Benchmark for Ni2Ge (P63/mmc)

Lattice constant a: calculated: GGA-PBE 4.03 Å; GGA-PBEsol 3.974 Å; r²SCAN 3.98 Å | experiment: 3.96 Å (NiAs type); 3.95 Å (NiAs type); 3.934 Å (B8_1)
Lattice constant c: calculated: GGA-PBEsol 5.012 Å; GGA-PBE 5.095 Å; r²SCAN 5.035 Å | experiment: 5.04 Å (NiAs type, composition may deviate from nominal)